Task: estimate the r2SCAN result for SrNiH3 (space group P63/mmc, #194).
Answer: volume-normalized absorption cross-section of a small spherical particle in water, averaged over λ = 700–1350 nm 12.1 μm² per μm³ and volume-normalized absorption cross-section of a small spherical particle in water, averaged over λ = 400–700 nm 13.1 μm² per μm³

Task: estimate the r2SCAN result for LiTiO2 (space group Fd-3m, #227).
Answer: volume-normalized absorption cross-section of a small spherical particle in water, averaged over λ = 700–1350 nm 22.7 μm² per μm³ and volume-normalized absorption cross-section of a small spherical particle in water, averaged over λ = 400–700 nm 15.0 μm² per μm³

Q: What does r2SCAN+rVV10 give for Ca2BiMnSe4 (space group P4/mmm) (wavelength: 633, thickness: 10)?
A: The volume-normalized absorption cross-section of a small spherical particle in water, averaged over λ = 700–1350 nm is 31.8 μm² per μm³ and the imaginary part of the interband dielectric function averaged over 800–2500 nm is 1.7.

Task: estimate the r2SCAN result for Na3GaV2O4 (space group R-3m).
Answer: volume-normalized absorption cross-section of a small spherical particle in water, averaged over λ = 700–1350 nm 3.0 μm² per μm³ and volume-normalized absorption cross-section of a small spherical particle in water, averaged over λ = 400–700 nm 51.9 μm² per μm³

Q: What does r2SCAN give for GaV2O4 (space group I41/amd)?
A: The volume-normalized absorption cross-section of a small spherical particle in water, averaged over λ = 700–1350 nm is 2.5 μm² per μm³ and the volume-normalized absorption cross-section of a small spherical particle in water, averaged over λ = 400–700 nm is 4.4 μm² per μm³.